First-principles data

KCl3 (potassium trichloride) (space group P-1, no. 2) / rSCAN / calculated smallest direct gap: 2.729 eV
Co2Pd2Ni (space group I4mm, no. 107) / EAM (force field) / elastic constant C44: 87.39 GPa / Poisson's ratio (Hill average): 0.356 / longitudinal speed of sound in a polycrystal: 4.917 km/s / transverse speed of sound in a polycrystal: 2.322 km/s / elastic Debye temperature: 333.4 K
Mg4Ga2N (space group I41/amd), (110) surface, 7.5 Å film / PBEsol (remark: doubtful) / density of states within about 0.2 eV of the Fermi level: 0.432 states/eV per atom
zircon-type scandium vanadate / rSCAN / mean electron effective mass: 1.09 m_e